DFT results

the reaction C2H2* → CHC* + H* on Ru(10-15); r2SCAN+rVV10//rev-vdW-DF2 (remark: not checked against measurements); surface reaction energy ΔE, each adsorbate in its own cell -0.57 eV
reaction Al(acac)(CH3)* → Al(CH3)* + acac* on Mo(321), acac: acetylacetonate; RPBE//rev-vdW-DF2 (remark: this method puts whole depositions too far uphill); surface reaction energy ΔE, each adsorbate in its own cell -0.11 eV
IrO3* → IrO2* + O* on Ir(111); optB88-vdW//rev-vdW-DF2 (remark: this method puts whole depositions too far uphill); surface reaction energy ΔE, each adsorbate in its own cell -0.85 eV
the reaction CO2* → CO* + O* on Rh(111) precovered with 9.9 CO per nm², 1.01 nm² cell; rev-vdW-DF2 (remark: not checked against measurements); surface reaction energy ΔE, each adsorbate in its own cell 0.30 eV
α-cristobalite SiO2(101) surface with 4.9 single silanols/nm², etch step (*O)SnF3 + HF(g) + H2O(g) → *OH + H2O(g) + SnF4(g) (HF breaking the last Sn-O back bond, with H2O as the proton's relay; once the site has reacted with 2 HF; Sn in place of the reacting Si atom; the site also has a dative bond to *OH), periodic slab with a lateral area of 1.63 nm²; rev-vdW-DF2//r2SCAN+rVV10 (remark: not checked against measurements; other bonds change too); reaction energy from separated reactants to separated products 0.89 eV; final-state energy relative to the separated reactants (products still adsorbed) -1.10 eV